Computed values

We ran r²SCAN with spin–orbit coupling on CaAg2Ge2 in I4/mmm (r2SCAN structure) and found that its ρ₀λ product along a (constant mean free path approximation) is 18.6 ×10⁻¹⁶ Ω m², its c-axis ρ₀λ figure of merit in the constant-mean-free-path approximation is 11.9 ×10⁻¹⁶ Ω m² and its resistivity times electron mean free path (same λ for all states, from the directional mean of the conductivity) is 15.7 ×10⁻¹⁶ Ω m². When fluorite-type PtGa2 is calculated with HSE06 hybrid DFT (remark: not checked against measurements), the ρλ at constant λ is 8.11 ×10⁻¹⁶ Ω m².